Computed values

As measured, UAs (Fm-3m) has a formation enthalpy of -234.3 kJ/mol (298 K). Calculations on UAs (Pm-3m) with r2SCAN meta-GGA yield a ΔE_f of -1.0 eV per atom.